First-principles data

| crystal | symmetry | functional | states at the Fermi level per eV per atom of its element (La 5d) | states at the Fermi level per eV per atom of its element (La 4f) | states at the Fermi level per eV per atom of its element (Fe 3d) | states at the Fermi level per eV per atom of its element (Si 3p) |
|---|---|---|---|---|---|---|
| LaFe2Si2 | I4/mmm | r²SCAN | 0.50 | 0.061 | 0.79 | 0.15 |